DFT results

Crystal, System, Theory, Remark, Result
cleavage of the Ga–P bond by HF in water for the Ga(OH)2(H2O)-PH2 cluster model of GaP, "extra explicit waters: 2, etchant: 1 M, path: new group binds to the metal first", PBE0-D3(BJ)/SMD//B3LYP-D4, "this method missed its lab check; in ωB97M-V/SMD it lies below a neighboring minimum, so is no barrier from that side; includes the metal's uptake of water; the metal may hold too few waters", Gibbs free energy of TS3 (Ga-P bond cleavage) relative to the separated reactants at 25 °C -8.4 kJ mol⁻¹
cleavage of the Ge–Ge bond in Ge(GeH3)(OH)2-GeH3 (Ge cluster model) by H3PO4 in aqueous solution, "1 M etchant, 3 more waters treated explicitly, associative channel", PBE0-D3(BJ)/SMD//B3LYP-D4, "this method missed its lab check; in ωB97M-V/SMD it lies below a neighboring minimum, so is no barrier from that side", "ΔG(TS3, 2 H transfers) vs. separated reactants at 25 °C 109.6 kJ mol⁻¹"
the aqueous cleavage of the Si-C bond of Si(CH2SiH3)(OH)2-CH2SiH3 (a cluster model of SiC or SiCO) by HF, "3 further explicit waters, etchant at 1 mol/L, dissociative path", r2SCAN-D4/SMD//B3LYP-D4, "this method missed its lab check; no saddle was found, so a constrained structure stands in for it", "ΔG‡(TS3) relative to separated reactants (Si–F formation + 3 H transfers, 25 °C) 117.6 kJ mol⁻¹"
Si–Si oxidation reaction between the HO2⁻ anion and the SiHF2–SiH3 molecular cluster model of silicon in water, "with 3 extra water molecules treated explicitly, 1 mol L⁻¹ etchant, oxidation via a multistep mechanism", PBE0-D3(BJ)/SMD//B3LYP-D4, this method missed its lab check; the vibrations don't confirm a saddle, "Gibbs energy of the third transition state relative to the separated reactants (Si-O forms and Si-O breaks, 25 °C) 19.0 kJ/mol"
hydrolytic P–O bond scission of PH(O)(OCH2CH3)-OCH2CH3 by H3O⁺ in aqueous acid, "1 M etchant, 3 more waters treated explicitly, associative channel", ωB97M-V/C-PCM//B3LYP-D4, "this method missed its lab check; in ωB97M-V/SMD it lies below a neighboring minimum, so is no barrier from that side; probably too high, as the hydronium must stay beside the bond", "G(TS3, P-O breaking + H transfer) − G(separated reactants) at 25 °C 98.8 kJ mol⁻¹"
aqueous-phase Ge-O bond scission by HCl in the SiGe oxide model cluster GeF3-OSiH3, "associative mechanism, 3 additional explicit waters, preformed etchant complex at 1 mol/L", ωB97M-V/SMD//B3LYP-D4, "this method missed its lab check; in ωB97M-V/SMD it lies below a neighboring minimum, so is no barrier from that side", "ΔG(TS3, H transfer) vs. separated reactants at 25 °C -42.6 kJ mol⁻¹; free energy of the H-transfer transition state TS4 relative to the isolated reactants at 25 °C -26.7 kJ mol⁻¹"
Si-N bond scission by aqueous NH3 in Si(NH2)2(OH)-NHSiH3 (a model cluster for Si3N4), "1 M etchant, 3 more waters treated explicitly, associative channel", ωB97M-V/SMD//B3LYP-D4, "this method missed its lab check; in ωB97M-V/SMD it lies below a neighboring minimum, so is no barrier from that side", "ΔG(TS3, H transfer) vs. separated reactants at 25 °C 85.3 kJ mol⁻¹"
aqueous cleavage of the Si-O bond of SiF3-OSO2OH (a cluster model of SiO2 in sulfuric acid) by F⁻, "1 M etchant, 3 more waters treated explicitly, associative channel", ωB97M-V/SMD//B3LYP-D4, "this method missed its lab check; in ωB97M-V/SMD it lies below a neighboring minimum, so is no barrier from that side", "ΔG(TS3, 2 H transfers) vs. separated reactants at 25 °C -110.4 kJ mol⁻¹"
OH⁻ attack on GeH(SiH3)F–H (molecular model of SiGe) in water with rupture of the Ge–H bond, "1 M etchant, 3 more waters treated explicitly, associative channel", ωB97M-V/C-PCM//B3LYP-D4, "this method missed its lab check; in ωB97M-V/SMD it lies below a neighboring minimum, so is no barrier from that side", "ΔG(TS3, H transfer) vs. separated reactants at 25 °C 87.7 kJ mol⁻¹"
aqueous oxidation of the Si-H bond of Si(SiH3)(NH2)(OH)-H (a cluster model of silicon with nitrogen) by H2O2, "with 3 extra water molecules treated explicitly, 1 mol L⁻¹ etchant, oxidation via a multistep mechanism", ωB97M-V/SMD//B3LYP-D4, "this method missed its lab check; probably too high, as this functional overestimates saddles with a long O-O bond", "Gibbs energy of the third transition state relative to the separated reactants (H-O forms, Si-H breaks, O-O breaks and 2 H transfers, 25 °C) 76.7 kJ/mol"
cleavage of the Ga–As bond by H3PO4 in water for the Ga(OH)2(H2O)-AsH2 cluster model of GaAs, "extra explicit waters: 2, etchant: 1 M, path: new group binds to the metal first", PBE0-D3(BJ)/SMD//B3LYP-D4, "this method missed its lab check; in ωB97M-V/SMD it lies below a neighboring minimum, so is no barrier from that side; includes the metal's uptake of water; the metal may hold too few waters", Gibbs free energy of TS3 (Ga-As bond cleavage) relative to the separated reactants at 25 °C -7.5 kJ mol⁻¹
"reaction [Ga(OH)3–OSi(OH)3]⁻(aq) + HF(aq) (Ga–O cleavage, Ga silicate cluster model)", "extra explicit waters: 3, etchant: 1 M, path: new group binds to the metal first", ωB97M-V/SMD//B3LYP-D4, "this method missed its lab check; in ωB97M-V/SMD it lies below a neighboring minimum, so is no barrier from that side; includes the metal's uptake of water; the metal may hold too few waters; forms with a further bridge, which can be much lower, were left out", Gibbs free energy of TS3 (Ga-O bond cleavage) relative to the separated reactants at 25 °C 3.7 kJ mol⁻¹
aqueous-phase reaction of H3PO4 with SiH2(NH2)–NHSiH3 (hydrogen-rich nitride or polysilazane cluster model) that breaks the Si–N bond, "1 M etchant, 3 more waters treated explicitly, associative channel", ωB97M-V/C-PCM//B3LYP-D4, "this method missed its lab check; no saddle was found, so a constrained structure stands in for it", Gibbs free energy of TS3 (Si-N bond cleavage) relative to the separated reactants at 25 °C -2.7 kJ mol⁻¹
the aqueous cleavage of the Si-O bond of Si(OH)F2-OH by HF, "3 further explicit waters, etchant at 1 mol/L, associative path", r2SCAN-D4/SMD//B3LYP-D4, this method missed its lab check; the vibrations don't confirm a saddle, Gibbs free energy of TS3 (Si-O bond cleavage) relative to the separated reactants at 25 °C 20.3 kJ mol⁻¹
the aqueous cleavage of the Si-N bond of Si(CH3)(OH)2-NHSiH3 (a cluster model of SiCN) by F⁻, "3 further explicit waters, etchant at 1 mol/L, associative path", r2SCAN-D4/SMD//B3LYP-D4, "this method missed its lab check; in ωB97M-V/SMD it lies below a neighboring minimum, so is no barrier from that side", "G(TS3, Si-N breaking + H transfer) − G(separated reactants) at 25 °C 56.3 kJ mol⁻¹"
"aqueous cleavage of the Si-O bond of SiF-O at a corner of the cage Si4O6, whose other corners bear H (a cluster model of SiO2) by HF2⁻", "1 M etchant, 3 more waters treated explicitly, associative channel", LC-ωPBE-D3(BJ)/SMD//B3LYP-D4, "this method missed its lab check; in ωB97M-V/SMD it lies below a neighboring minimum, so is no barrier from that side", "G(TS3, Si-O breaking + H transfer) − G(separated reactants) at 25 °C -33.9 kJ mol⁻¹"
Zr–O bond cleavage by HCl in the zirconium silicate cluster model Zr(OH)3-OSi(OH)3 in aqueous solution, "microsolvated by 3 additional H2O, c(preassociated etchant) = 1 mol/L, entering ligand first adds to the metal center", r2SCAN-D4/SMD//B3LYP-D4, "this method missed its lab check; the vibrations don't confirm a saddle; includes the metal's uptake of water; the metal may hold too few waters; forms with a further bridge, which can be much lower, were left out", Gibbs free energy of TS3 (Zr-O bond cleavage) relative to the separated reactants at 25 °C -9.3 kJ mol⁻¹
the aqueous cleavage of the Si-Si bond of SiH2-SiH2 in the ring SiH2(SiH2)3 (a cluster model of amorphous silicon) by HF2⁻, "3 further explicit waters, etchant at 1 mol/L, associative path", ωB97M-V/SMD//B3LYP-D4, "this method missed its lab check; no saddle was found, so a constrained structure stands in for it", "ΔG‡(TS3) relative to separated reactants (Si–F formation + 2 H transfers, 25 °C) 38.4 kJ mol⁻¹"
aqueous cleavage of the Si-Si bond of SiH(OH)-SiH2 in the ring SiH(OH)(SiH2)4 (a cluster model of amorphous silicon) by HF, "1 M etchant, 3 more waters treated explicitly, associative channel", ωB97M-V/SMD//B3LYP-D4, "this method missed its lab check; in ωB97M-V/SMD it lies below a neighboring minimum, so is no barrier from that side", "ΔG(TS3, H transfer) vs. separated reactants at 25 °C 49.2 kJ mol⁻¹"
the aqueous cleavage of the Si-N bond of Si(NH2)(OH)2-NHSiH3 (a cluster model of silicon nitride) by HF with H3O⁺, "3 further explicit waters, etchant at 1 mol/L, its parts already together, associative path", ωB97M-V/SMD//B3LYP-D4, "this method missed its lab check; no saddle was found, so a constrained structure stands in for it", Gibbs free energy of TS3 (Si-N bond cleavage) relative to the separated reactants at 25 °C -55.2 kJ mol⁻¹
"Si–Si bond-breaking reaction of HF2⁻ with SiH3-SiH3, a cluster model for silicon, in water", "1 M etchant, 3 more waters treated explicitly, associative channel", ωB97M-V/SMD//B3LYP-D4, "this method missed its lab check; in ωB97M-V/SMD it lies below a neighboring minimum, so is no barrier from that side", "Gibbs free energy change from the separate reactants to transition state 3 (forming the Si–F bond and transferring H) at 25 °C 88.1 kJ mol⁻¹; relative Gibbs energy of TS4 (2 H transfers, 25 °C, separated reactants taken as zero) 81.2 kJ mol⁻¹"
the aqueous cleavage of the Si-N bond of Si(NH2)2(OH)-NHSiH3 (a cluster model of silicon nitride) by HF with HCl, "3 further explicit waters, etchant at 1 mol/L, its parts already together, associative path", r2SCAN-D4/SMD//B3LYP-D4, "this method missed its lab check; in ωB97M-V/SMD it lies below a neighboring minimum, so is no barrier from that side", "ΔG(TS3, H transfer) vs. separated reactants at 25 °C -82.8 kJ mol⁻¹"
"aq. H2O2 oxidation of InCl2(H2O)-SbH2 (In-Sb bond, InSb cluster model)", "with 3 extra water molecules treated explicitly, 1 mol L⁻¹ etchant, oxidation via a multistep mechanism", ωB97M-V/C-PCM//B3LYP-D4, "this method missed its lab check; in ωB97M-V/SMD it lies below a neighboring minimum, so is no barrier from that side; the vibrations don't confirm a saddle; includes the metal's uptake of water; the metal may hold too few waters", Gibbs free energy of TS3 (In-Sb bond cleavage) relative to the separated reactants at 25 °C -234.9 kJ mol⁻¹
Si-Si bond cleavage in Si(SiH3)2(OH)-SiH3 (a cluster model of silicon) by HF2⁻ in aqueous solution, "1 further explicit water, etchant at 1 mol/L, associative path", ωB97M-V/C-PCM//B3LYP-D4, "this method missed its lab check; in ωB97M-V/SMD it lies below a neighboring minimum, so is no barrier from that side; with so few waters the separated reactants lie too high, so the etchant seems too reactive", "ΔG(TS3, H transfer) vs. separated reactants at 25 °C 54.7 kJ mol⁻¹"
the aqueous cleavage of the Mo-O bond of MoO2(OH)-OMoO2OH (a cluster model of MoO3) by HF2⁻, "3 further explicit waters, etchant at 1 mol/L, a path on which the metal first binds the new group", r2SCAN-D4/SMD//B3LYP-D4, "this method missed its lab check; in ωB97M-V/SMD it lies below a neighboring minimum, so is no barrier from that side; includes the metal's uptake of water; the metal may hold too few waters; forms with a further bridge, which can be much lower, were left out", Gibbs free energy of TS3 (Mo-O bond cleavage) relative to the separated reactants at 25 °C -28.5 kJ mol⁻¹
aqueous cleavage of the Ga-N bond of Ga(OH)2(H2O)-NHGa(OH)2(H2O) (a cluster model of GaN) by oxalic acid, "extra explicit waters: 3, etchant: 1 M, path: new group binds to the metal first", ωB97M-V/SMD//B3LYP-D4, "this method missed its lab check; no saddle was found, so a constrained structure stands in for it; includes the metal's uptake of water; the metal may hold too few waters; forms with a further bridge, which can be much lower, were left out", Gibbs free energy of TS3 (Ga-N bond cleavage) relative to the separated reactants at 25 °C -3.3 kJ mol⁻¹
the aqueous cleavage of the Ge-O bond of GeF3-OSiH3 (a cluster model of SiGe's oxide) by H2O2 (keeping its O-O bond), "3 further explicit waters, etchant at 1 mol/L, associative path", ωB97M-V/C-PCM//B3LYP-D4, "this method missed its lab check; in ωB97M-V/SMD it lies below a neighboring minimum, so is no barrier from that side", "ΔG(TS3, H transfer) vs. separated reactants at 25 °C -11.1 kJ mol⁻¹"
Si–Si scission by 2 HF(aq) in Si(SiH3)2(OH)-SiH3 (Si cluster model), "associative mechanism, 3 additional explicit waters, preformed etchant complex at 1 mol/L", ωB97M-V/SMD//B3LYP-D4, "this method missed its lab check; in ωB97M-V/SMD it lies below a neighboring minimum, so is no barrier from that side", "ΔG(TS3, 2 H transfers) vs. separated reactants at 25 °C 87.3 kJ mol⁻¹"
Ge–O bond cleavage in Ge(OH)3-OGe(OH)3 (a cluster model of GeO2) by H2PO4⁻ in aqueous solution, "1 M etchant, 3 more waters treated explicitly, associative channel", r2SCAN-D4/SMD//B3LYP-D4, "this method missed its lab check; in ωB97M-V/SMD it lies below a neighboring minimum, so is no barrier from that side", Gibbs free energy of TS3 (Ge-O bond cleavage) relative to the separated reactants at 25 °C 7.8 kJ mol⁻¹
H3PO4-induced splitting of Si(OSiH3)2(OH)-OSiH3 (SiO2 model cluster) at its Si–O bond with H3O⁺ as co-reactant under aqueous conditions, "associative mechanism, 3 additional explicit waters, preformed etchant complex at 1 mol/L", ωB97M-V/C-PCM//B3LYP-D4, "this method missed its lab check; in ωB97M-V/SMD it lies below a neighboring minimum, so is no barrier from that side", Gibbs free energy of TS3 (Si-O bond cleavage) relative to the separated reactants at 25 °C 58.2 kJ mol⁻¹
aqueous-phase reaction of HF with SiH2(NH2)–NHSiH3 (hydrogen-rich nitride or polysilazane cluster model) that breaks the Si–N bond, "1 M etchant, 3 more waters treated explicitly, associative channel", r2SCAN-D4/SMD//B3LYP-D4, "this method missed its lab check; in ωB97M-V/SMD it lies below a neighboring minimum, so is no barrier from that side", Gibbs free energy of TS3 (Si-N bond cleavage) relative to the separated reactants at 25 °C -45.7 kJ mol⁻¹
cleavage of the Ga–As bond by HBr in water for the Ga(OH)2(H2O)-AsH2 cluster model of GaAs, "microsolvated by 3 additional H2O, c(preassociated etchant) = 1 mol/L, entering ligand first adds to the metal center", PBE0-D3(BJ)/SMD//B3LYP-D4, "this method missed its lab check; in ωB97M-V/SMD it lies below a neighboring minimum, so is no barrier from that side; includes the metal's uptake of water; the metal may hold too few waters", Gibbs free energy of TS3 (Ga-As bond cleavage) relative to the separated reactants at 25 °C -6.7 kJ mol⁻¹